crystal	symmetry	case	functional	remark	result
WSiO4	I-4m2, #119	-	DFT-PBE	doubtful	directionally averaged hole effective mass (harmonic mean) 2.348 m_e
TaNbO5	P2/m	+0.75% biaxial strain in the (001) plane	DFT-PBEsol	doubtful	directionally averaged hole effective mass (harmonic mean) 5.162 m_e
Al4YN5	R-3m, #166	-	DFT-PBE	-	directionally averaged hole effective mass (harmonic mean) 0.454 m_e
Zr2Si3C5	R3m, #160	-	DFT-PBE	-	directionally averaged hole effective mass (harmonic mean) 1.054 m_e
YGa2BN4	Pm	-	mBJ	-	directionally averaged hole effective mass (harmonic mean) 1.237 m_e
ordered ZnSn0.5Ge0.5O3	R3, #146	biaxially strained by +1.6% in the (0001) plane, cell otherwise fixed	vdW-DF-cx	doubtful	directionally averaged hole effective mass (harmonic mean) 2.908 m_e
Y2PF3	Cmmm	at 4 GPa	DFT-r2SCAN	-	directionally averaged hole effective mass (harmonic mean) 2.123 m_e
buetschliite (CaK2C2O6)	-	-	PBE+D4	-	directionally averaged hole effective mass (harmonic mean) 2.289 m_e
ordered Mo0.25W0.75S1.5Se0.5	Cm, #8	-1.6% [001] uniaxial strain	PBE+D3(BJ)	-	directionally averaged hole effective mass (harmonic mean) 0.744 m_e; ΔE vs. the undeformed cell 3.412 meV atom⁻¹; applied uniaxial stress (σ > 0 for tension) -3.735 GPa
Al2PbS4	Cccm, #66	(001)-plane biaxial strain: +2%	DFT-PBEsol	-	directionally averaged hole effective mass (harmonic mean) 0.817 m_e; ΔE vs. the undeformed cell 5.007 meV atom⁻¹; average in-plane stress (tensile positive) 1.812 GPa
ordered Ge0.75Si0.25O2	P2, #3	biaxially strained by +1% in the (001) plane, cell otherwise fixed	DFT-r2SCAN	doubtful	directionally averaged hole effective mass (harmonic mean) 1.039 m_e
silver(III) oxide	Fdd2, #43	+2.4% [001] uniaxial strain	DFT-PBE	-	directionally averaged hole effective mass (harmonic mean) 3.500 m_e; ΔE vs. the undeformed cell 0.480 meV atom⁻¹; applied uniaxial stress (σ > 0 for tension) 0.675 GPa
MgZnCl4	C2/m	+1.6% biaxial strain in the (100) plane	DFT (LDA)	doubtful	directionally averaged hole effective mass (harmonic mean) 1.974 m_e
cadmium metastannate	R32, #155	(11-20)-plane biaxial strain: +1%	DFT-PBE	doubtful	directionally averaged hole effective mass (harmonic mean) 1.736 m_e
ordered W0.5Mo0.5S1.5Se0.5	Cm, #8	-	r2SCAN+D3(BJ)	-	directionally averaged hole effective mass (harmonic mean) 0.757 m_e
ordered GaTe0.5Se0.5	Cm, #8	-	DFT (LDA)	-	directionally averaged hole effective mass (harmonic mean) 0.144 m_e
Ba2ZrSnO6	Fm-3m	-	WC	-	directionally averaged hole effective mass (harmonic mean) 1.174 m_e
Pb4PtO6	R-3c	-	DFT-PBEsol	doubtful	directionally averaged hole effective mass (harmonic mean) 0.828 m_e
Na2CO3	C2/m	+2% biaxial strain in the (010) plane, other dimensions held	DFT-PBE	doubtful	directionally averaged hole effective mass (harmonic mean) 3.073 m_e
Al2GaIn3N6	Cm, #8	(001)-plane biaxial strain: +1.2%	DFT-r2SCAN	-	directionally averaged hole effective mass (harmonic mean) 0.454 m_e
ordered GeSe0.5Te0.5	P3m1, #156	-0.75% [11-20] uniaxial strain	DFT-PBEsol	doubtful: the result may have an error that comes from the set-up or the analysis	directionally averaged hole effective mass (harmonic mean) 0.105 m_e
ZnCd2F6	Immm, #71	external pressure of 12 GPa	DFT (LDA)	doubtful	directionally averaged hole effective mass (harmonic mean) 3.599 m_e
ordered Mg0.5Zn0.5Se0.5Te0.5	Pmm2, #25	biaxially strained by +1.5% in the (001) plane, cell otherwise fixed	DFT-PBEsol	-	directionally averaged hole effective mass (harmonic mean) 0.304 m_e; ΔE vs. the undeformed cell 3.553 meV atom⁻¹; average in-plane stress (tensile positive) 1.472 GPa
InSc5N6	Cmmm, #65	(100)-plane biaxial strain: +1%	DFT-PBE	-	directionally averaged hole effective mass (harmonic mean) 0.345 m_e; ΔE vs. the undeformed cell 2.587 meV atom⁻¹; average in-plane stress (tensile positive) 3.617 GPa